compound, symmetry, case, theory, remark, net moment [μB per atom]
L21 Ag2ErIn, -, "(110) surface, thickness t = 4.9 Å", r2SCAN+SOC, -, 0.67
CoRuSc2, P4/mmm, "(110) surface, thickness t = 4.4 Å", DFT (PBEsol), -, 0.22
CoCu3Pt3, R3m, "(11-20) surface, thickness t = 5.3 Å", DFT (LDA), -, 0.25
O2V, I4/m, -, SOGGA, -, 0.33
Co2Cu2Fe2GeSn3, Pmm2, -, DFT (PBEsol), -, 0.25
NiPd, P3m1, "(11-20) surface, thickness t = 7.9 Å", hybrid DFT (HSE06), "doubtful: the run may have ended in a false, metastable or unconverged electronic or spin state", 0.65
GdSbO4, P2/c, -, DFT (r2SCAN), -, 1.17
MnRbSe2, I-4m2, "(100) surface, thickness t = 7.9 Å", DFT (PBEsol), -, 1.00
GdPd2Si, Pnma, -, DFT (r2SCAN), -, 1.81
Fe3Ni4, Immm, "(001) surface, 8.7 Å film", DFT (PBEsol), -, 1.53
MnCo3B2, Fmm2, "(110) surface, 7.2 Å film", HSE03, -, 1.33
Rh2O3(II)-type Fe2O3, -, "(100) surface, thickness t = 3.4 Å", DFT (r2SCAN), -, 1.71
Ba2CuGe2O7, P-421m, "(100) surface, thickness t = 8.5 Å", DFT (PBEsol), -, 0.08
CoNi2, -, "thin film exposing the (0001) face, t_film ≈ 12 Å, surface ∥ parent {111}_cubic, outermost Ni → Cu", DFT (PBEsol), -, 0.74
P2S6V, R3, -, HSE06+D3(BJ), -, 0.11
CoGe2Ir, P4/mmm, "(110) surface, thickness t = 6.2 Å", DFT (LDA), -, 0.06